DFT results

Q: What does r2SCAN with HSE06 band edges give for Mo on Nb's site in Nb2Pd3Se8 [Pbam] (in the growth that favours it most) (remark: further charges may be stable)?
A: The defect formation energy with E_F halfway between the VBM and CBM is 0.30 eV.